Compound  Symmetry  Case  Functional  Result
Bi4 O7  P-1, No. 2  (100)-plane biaxial strain: -3%  DFT-r2SCAN  lowest ω_opt(Γ) (< 0 if imaginary) 53.79 cm⁻¹; mean high-frequency relative permittivity 6.262; isotropically averaged refractive index n(λ → ∞) 2.502
Au1 Lu3 O6  P-1, No. 2  constrained to the Lu3CuO6 lattice  SevenNet-l3i5 (machine-learned potential)  lowest ω_opt(Γ) (< 0 if imaginary) 81.79 cm⁻¹
Al3 In1 P2 Sb2  Cm, No. 8  -  DFT-HSE06  lowest ω_opt(Γ) (< 0 if imaginary) 49.56 cm⁻¹
Cd1 Hg3 Mg1 S5  R3m, No. 160  (10-10)-plane biaxial strain: -4.5%  PET-MAD-S 1.6 (machine-learned potential)  lowest ω_opt(Γ) (< 0 if imaginary) 13.13 cm⁻¹
Cl6 Cs2 Si1  Fm-3m, No. 225  -  PET-MAD-S 1.6 (machine-learned potential)  lowest ω_opt(Γ) (< 0 if imaginary) 67.51 cm⁻¹; lattice thermal conductivity (κxx + κyy + κzz)/3 at 300 K 0.888 W/(m·K); isotopically pure lattice thermal conductivity κ_pure at 300 K, averaged over x, y and z 0.909 W/(m·K)
Cl6 Li2 Rb1 Y1  R-3, No. 148  shear strain of +1.8% between the [0001] and [1-100] directions  PET-OMAD-S (machine-learned potential)  lowest ω_opt(Γ) (< 0 if imaginary) 43.92 cm⁻¹
Br1 H1 I1 La1  R3m, No. 160  -  HSE06+D3  lowest ω_opt(Γ) (< 0 if imaginary) 81.02 cm⁻¹
Hf2 N2 S1  I4/mmm, No. 139  -  DFT-HSE06  lowest ω_opt(Γ) (< 0 if imaginary) 32.12 cm⁻¹
Al2 As2 In1 P1  I-4m2, No. 119  -  DFT-r2SCAN  lowest ω_opt(Γ) (< 0 if imaginary) 69.99 cm⁻¹; lattice thermal conductivity (κxx + κyy + κzz)/3 at 300 K 22.36 W/(m·K); lattice thermal conductivity κ⊥ (normal to c) at 300 K 26.11 W/(m·K); isotopically pure lattice thermal conductivity κ_pure at 300 K, averaged over x, y and z 22.41 W/(m·K)
Cs2SnCl4Br2  I4/mmm  -  DFT-r2SCAN  lowest ω_opt(Γ) (< 0 if imaginary) 37.30 cm⁻¹
As3 Mg4 Rb1  P4/mmm, No. 123  -  DFT-PBEsol  lowest ω_opt(Γ) (< 0 if imaginary) 38.73 cm⁻¹
Ag1 La1 Si1  I4_1md, No. 109  -  PET-MAD-S 1.6 (machine-learned potential)  lowest ω_opt(Γ) (< 0 if imaginary) 70.85 cm⁻¹